Simulation summary

crystal, system, theory, remark, result
F on N's site with added H near the interface of Al2O3 on GaN(0001), "4.7 Å into the GaN from interface 1, the Ga face, (0001), of GaN against Al2O3", r2SCAN meta-GGA, one site in one model; one charge is only metastable; its depth differs with its charge; the same calculation in HSE06 missed its lab check, "E(+2/+1) − EV, with EV of GaN -0.43 eV"
an N vacancy near the interface of Al2SiO5 on GaN(0001), "1.5 Å into the GaN from interface 1, the Ga face, (0001), of GaN against Al2SiO5", HSE06 hybrid DFT, one site in one model; the defect moves or rebonds away from this site; this method missed its lab check, "E(+1/-1) − EV, with EV of GaN 3.10 eV"
N vacancy plus S close to the interface between SiO₂ and a polar face of GaN, "1.3 Å into the GaN from interface 1, the Ga face, (0001), of GaN against SiO2", HISS, one site in one model; the defect moves or rebonds away from this site; the same calculation in HSE06 missed its lab check, "E(+1/0) − EV, with EV of GaN 3.63 eV"
an N dangling bond (backed by two Si) with Se in place of the N near the interface of Si3N4 on the polar faces of GaN, "5.4 Å into the amorphous Si3N4 from interface 1, the Ga face, (0001), of GaN against Si3N4", TASK, one site in one model; a metastable level in HSE06; the same calculation in HSE06 missed its lab check, "E(+1/0) − EV, with EV of GaN 0.60 eV"
an O vacancy near the interface of HfO2 on GaN(0001), "1.5 Å into the amorphous HfO2 from interface 2, the N face, (000-1), of GaN against HfO2, at a site bonded to 3 Hf", TASK, one site in one model; one charge is only metastable; the glass itself may hold the carrier; the defect moves or rebonds away from this site; the same calculation in HSE06 missed its lab check, "E(0/-1) − EV, with EV of GaN 3.62 eV"
"V_Ga close to the coherent Al₀.₅Ga₀.₅N/GaN(0001) heterointerface, Al₀.₅Ga₀.₅N strained to GaN", "6.2 Å into the GaN from interface 1, the Ga face, (0001), of GaN against Al0.5Ga0.5N, at a site bonded to 4 N", TASK, one site in one model; a metastable level in HSE06; the defect moves or rebonds away from this site; the same calculation in HSE06 missed its lab check, "E(+3/+2) − EV, with EV of GaN 0.44 eV"